Simulation summary

r2SCAN+rVV10+SOC predicts that a Si-on-Al substitution in monoclinic Al1 H6 I1 O4 (No. 15) (1-in-4 replacement) has a ΔE_sub of 5.0 eV.

DFT-PBEsol gives orthorhombic Na2 Ni1 Se2 (No. 36) a V/N of 21 Å^3/atom.

r2SCAN+rVV10 gives P substituting for S (next to 2 Co, 1 Cr and 1 Mg) in MgCoCrS4 (Imma) (1 in 16) (remark: doubtful: the run may have ended in a false, metastable or unconverged electronic or spin state) a theoretical largest eigenvalue gap in the neighborhood of the Fermi level of 0.401 eV and a theoretical highest occupied to lowest unoccupied eigenvalue gap of 0.401 eV.

DFT-r2SCAN gives an I-on-Se substitution (site 2 of 2) in monoclinic ordered ZnSe0.5Te0.5 (No. 8) (with 12.5% iodine) a lattice constant a of 13.90 Å, a cell parameter along the b axis of 4.254 Å, a cell length c of 7.246 Å, a ⟨dNN⟩ (dopant site, 4-fold coordination) of 2.855 Å and a volume change per atom of 3.233 %.

DFT-HSE06 gives the (110) surface plane of tetragonal Ag1 Pd1 Y2 (No. 123) (film 5.0 angstroms in thickness) a density of states N(E) averaged over approximately EF ± 0.2 eV of 0.773 states/eV per atom.

DD-r2SCANH predicts that a neutral Y-on-La antisite (site 1 of 2) in monoclinic La2 O9 Sc2 Y2 (No. 8) (30 atoms per supercell) has a theoretical largest eigenvalue gap in the neighborhood of the Fermi level of 6.274 eV and a theoretical highest occupied to lowest unoccupied eigenvalue gap of 6.274 eV.

DFT-HSE06 gives the (001) surface plane of orthorhombic Mo6 Nb1 Ta2 W3 (No. 71) (film 20.1 angstroms in thickness) a density of states N(E) averaged over approximately EF ± 0.2 eV of 0.447 states/eV per atom.

DFT-r2SCAN predicts that tetragonal Al3 Co2 Fe1 (No. 123) has a lattice constant a of 2.820 Å, a cell length c of 8.577 Å, a calculated density of 6.200 g/cm^3, a nearest-neighbor distance averaged over all atoms of 2.451 Å and a shortest interatomic distance of 2.442 Å.

optB88-vdW gives an As-on-Sn substitution in hexagonal La1 Mg1 Sn1 (No. 194) (1-in-12 replacement) a density of states N(E) averaged over approximately EF ± 0.4 eV of 0.360 states/eV per atom.

optB88-vdW gives Hf3GeN2 (P63/mmc) a density of states N(E) averaged over approximately EF ± 0.4 eV of 0.312 states/eV per atom.

v2-sregTM gives the (010) surface plane of orthorhombic Pt2 Si2 Ti1 Zr1 (No. 26) (film 14.9 angstroms in thickness) a workfunction of 3.9 eV.

DFT-HSE06 gives rhombohedral Ag1 Cu3 Ge4 P4 S4 (No. 160) an electron effective mass of 0.11 mₑ.